{"compound": "In₂TlRbCl₄", "space_group": "P2/m", "method": "PET-MAD-S 1.6 (machine-learned potential)", "volume [Å³ per atom]": 34}